{"formula": "O2 as a molecular interstitial in an amorphous oxide with cation composition In:Zn = 1:2", "case": "at a site beside a void where it rests at charge 0 as a triplet O2 molecule, with O bonded to In at 2.52 Å, In at 2.55 Å, and O bonded to Zn at 2.49 Å, Fermi level at the conduction band minimum, against O2 gas", "xc": "HISS", "remark": "a learned potential made the glass; not checked against measurements, and a related check on crystals missed; without dispersion; one site in one model", "energy of formation for charge state 0 [eV]": 1.64, "energy of formation for charge state -1 [eV]": 0.35}
{"formula": "amorphous phase of In-Ga-Zn-O with 1:4:1 cation stoichiometry", "case": "O atom (bonded to 3 Ga; 3.57 Å from the defect) at an O vacancy holding two H (charge +2; as one H on metal and a hydroxyl; the missing O was bonded to 1 In and 2 Ga; nearest metals Ga at 1.6 Å, Ga at 2.0 Å, In at 2.6 Å, Ga at 3.2 Å and Ga at 3.3 Å)", "xc": "r2SCAN", "remark": "such values missed their lab check; a learned potential made the glass", "C_Q (e²qQ/h) of ¹⁷O [MHz]": 3.97, "quadrupolar asymmetry": 0.19}
{"formula": "a-InGaZnO4 cooled at a rate of 3 × 10¹² K/s", "case": "O atom (bonded to 1 In and 2 Ga; 3.06 Å from the defect) at an O vacancy (charge +2; the missing O was bonded to 3 In and 1 Zn; nearest metals In at 2.2 Å, In at 2.3 Å, In at 2.6 Å, Zn at 2.7 Å and Ga at 3.1 Å)", "xc": "LAK on r²SCAN geometries", "remark": "such values missed their lab check; a learned potential made the glass", "C_Q (e²qQ/h) of ¹⁷O [MHz]": 5.48}
{"formula": "As substituting for one Rh atom at a depth of 3.7 Å in Rh(100)", "xc": "RPBE on rescaled rev-vdW-DF2 geometries", "remark": "the same calculation in rev-vdW-DF2 missed its lab check on pure metals", "substitution energy of As for Rh (As referenced to gas-phase AsH3 minus 3/2 H2, Rh to solid Rh) [eV]": -0.37}